We ran DFT-r2SCAN on DyTaOs2 (Fm-3m) (remark: 4f moments left out) and found that its net spin moment is 0.00 Bohr magnetons per atom.

We ran DFT-HSE06 on YIO4 (Pc) and found that its E_f is -1.66 eV per atom.

When willemite-II Si3N4 (I-43d) is calculated with DFT-HSE06, the calculated smallest direct gap is 5.71 eV. Measurements on Si3N4 (γ, spinel, Fd-3m) find a band gap of 5.05 eV.

When ScSn (I4_1/amd) is calculated with DFT-r2SCAN, the electrical resistivity of a square nanowire 8 nm wide at room temperature (r2SCAN) is 55.2 micro-ohm cm.

We ran DFT-r2SCAN on CaMgTl2 (Fm-3m) and found that its ρ_calc is 7.59 g/cm3, its decomposition energy ΔEd (compound minus competing phases) is -28 meV per atom, its cohesive energy per atom is 2.32 eV per atom and its DOS(EF) is 0.20 per eV per atom.

We ran DFT-r2SCAN on ScRu6P4 (P-6m2) and found that its atomic volume is 13.6 Å3/atom.

When WN2H (R3m) is calculated with DFT-r2SCAN, the E_f is -0.34 eV per atom.

When In4SiO4 (I41/a) is calculated with DFT-r2SCAN, the effective mass of electrons is 0.39 m_e.

We ran DFT-r2SCAN on Pa2C2S (P-3m1) and found that its E_f is -1.05 eV per atom.

When příbramite (copper antimony diselenide) (Pnma) is calculated with r2SCAN+D4, averaged at 300 K, the avg. mh* is 1.71 m_e.

When Ti2NiB2H (Cmmm) is calculated with DFT-PBE, the ρ_calc is 5.39 g/cm3, the decomposition energy ΔEd (compound minus competing phases) is 42 meV per atom, the cohesive energy per atom is 5.74 eV per atom and the DOS(EF) is 0.36 per eV per atom.

We ran DFT-HSE06 on Cs2TeSe2 (Imm2) and found that its calculated band gap is 1.42 eV.

We ran r2SCAN+rVV10 on NaLiTiS3 (Cm) and found that its atomic volume is 18.4 Å3/atom.

We ran DFT-r2SCAN on LiMg2Ir (Fm-3m) and found that its E_f is -0.35 eV per atom.

When ZrHSe (R-3m) (wavelength: 1064, thickness: 10) is calculated with r2SCAN, for the best-conducting or the mean polarisation (remark: above a zero of ε1 at 0.32 eV that is too damped to count), the first plasmon energy Ep (best-conducting or mean polarisation) is 18.81 eV.

We ran r2SCAN with spin-orbit coupling on Rb2AgPdCl5 (P4/mmm) and found that its r2SCAN spin splitting at the valence band maximum is 0.000 meV, its Rashba spin-orbit coupling strength at the top of the valence band in r2SCAN is 0.00 eV Å, its CBM spin splitting (r2SCAN) is 0.000 meV, its r2SCAN Rashba coefficient αR at the CBM is 0.00 eV Å and its valley splitting energy at the top of the valence band with the r2SCAN meta-GGA is 0.000 meV.